First-principles data

We ran harmonic transition-state theory on r²SCAN+rVV10//rev-vdW-DF2 on Al(CH₃)₂_ads + MoCl₄_ads → Al(CH₃)₂Cl_ads + MoCl₃_ads over Mo(110) (remark: the same calculation in rev-vdW-DF2 missed its lab check on barriers; close to its periodic image, so may depend on the cell's size; only an estimate, as no saddle converged) and found that its common logarithm of the rate constant of the forward reaction in s⁻¹ per site, at 200 °C and unit coverages is 5.2, its common logarithm of the rate constant of the forward reaction in s⁻¹ per site, at 300 °C and unit coverages is 6.5, its common logarithm of the rate constant of the forward reaction in s⁻¹ per site, at 400 °C and unit coverages is 7.4 and its log10 kb (s⁻¹ per site, unit coverages) at 300 °C is 13.1.